Simulation summary

A Zn atom (bonded to 5 O; 2.27 Å from the defect) at interstitial H (charge +1; as a hydroxyl; nearest metals Zn at 2.3 Å, In at 2.7 Å, In at 2.7 Å, In at 2.8 Å and Zn at 3.0 Å) in melt-quenched amorphous InGaZnO₄ (quench rate 3 K/ps) was studied in r2SCAN (remark: not checked against measurements; a learned potential made the glass; without the cell's charged background, about 0.2 eV higher per unit of positive charge; with the core hole its sign may differ), where its initial-state ΔBE(Zn 1s) vs. the Zn mean in the defect-free film equals -0.01 eV and its defect-induced initial-state shift in the Zn 1s binding energy of the same atom equals 0.21 eV.